[r2SCAN+rVV10] Ag4I3Br [No. 221]: net magnetization = 0.00 μB per atom
[DFT (PBEsol)] Nb3N4 [No. 38]: net magnetization = 0.00 μB per atom